| formula | symmetry | system | theory | remark | result |
|---|---|---|---|---|---|
| RuCo₃(0001) slab | P6̄m2, #187 | - | RPBE | - | adsorption energy of H by RPBE -0.43 eV; adsorption energy of CO by RPBE -1.59 eV; adsorption energy of H less that of CO by RPBE 1.17 eV |
| Nb₄SiSb₄(110) slab | I4/m, #87 | slab: large | RPBE | relaxed again to a volume 8% larger than its try's | adsorption energy of H by RPBE 0.34 eV; adsorption energy of OH by RPBE -0.22 eV; adsorption energy of H less that of OH by RPBE 0.55 eV |
| Ge₃₄Sb₅(001) slab | P1̄, #2 | - | RPBE | relaxed again to a volume 9% larger than its try's | adsorption energy of H by RPBE -0.28 eV; adsorption energy of OH by RPBE -0.30 eV; adsorption energy of H less that of OH by RPBE 0.02 eV |
| Zr₁₂Li₃O₈N₈(001) slab | P2/m, #10 | slab: large | RPBE | - | adsorption energy of H by RPBE 0.50 eV |
| InNb₈Ta₈Se₆S(001) slab | Cm, #8 | - | RPBE | relaxed again to a c axis 29% longer than its try's | adsorption energy of H by RPBE 0.08 eV; adsorption energy of N by RPBE -1.33 eV; adsorption energy of H less that of N by RPBE 1.41 eV |
| Mo₂Nb₃IrTe₈(001) slab | P1, #1 | - | RPBE | relaxed again to a volume 8% larger than its try's | adsorption energy of H by RPBE -0.17 eV; adsorption energy of S by RPBE -0.15 eV; adsorption energy of H less that of S by RPBE -0.02 eV |
| Pd₅Ni₂(0001) slab | P3̄, #147 | slab: large | RPBE | - | adsorption energy of H by RPBE -0.24 eV; adsorption energy of S by RPBE -0.84 eV; adsorption energy of H less that of S by RPBE 0.61 eV |
| V4CrRu6Te | I4/mmm | (001) surface, slab: large | RPBE | - | adsorption energy of H by RPBE 0.11 eV; adsorption energy of OOH by RPBE 4.56 eV; adsorption energy of H less that of OOH by RPBE -4.44 eV |